Simulation summary

Formula  System  Method  Remark  O 1s binding energy shift without final-state effects, relative to the O average in the defect-free film [eV]  Initial-state oxygen 1s core-electron binding energy minus that of the same atom without the defect [eV]
amorphous InGaZnO4 (cooled at 270 K/ps)  O atom (bonded to 1 In, 1 Ga and 2 Zn; 2.98 Å from the defect) at an O vacancy holding two H (charge +2; as one H on metal and a hydroxyl; the missing O was bonded to 2 Ga and 1 Zn; nearest metals Ga at 1.8 Å, Zn at 1.9 Å, Ga at 2.4 Å, In at 2.8 Å and Zn at 3.6 Å)  r2SCAN  not checked against measurements; a learned potential made the glass; includes a lasting rearrangement of the glass; without the cell's charged background, about 0.2 eV higher per unit of positive charge; with the core hole its sign may differ  -0.05  -0.02